Simulation summary

compound  case  theory  remark  ⟨φ⟩_2 − ⟨φ⟩_1 (layer averages of the electrostatic potential at the atoms, numbered from the lowest layer) [mV]  ⟨φ⟩_3 − ⟨φ⟩_2 (layer averages of the electrostatic potential at the atoms, numbered from the lowest layer) [mV]  ⟨φ⟩_4 − ⟨φ⟩_3 (layer averages of the electrostatic potential at the atoms, numbered from the lowest layer) [mV]  ⟨φ⟩_5 − ⟨φ⟩_4 (layer averages of the electrostatic potential at the atoms, numbered from the lowest layer) [mV]
5L-MoS2 in the AbA-BcB-AbA-BcB-AbA configuration  site order: bottom to top, uppercase = anion  DFT (LDA)  not checked against measurements  -66.5  78.3  -78.3  66.5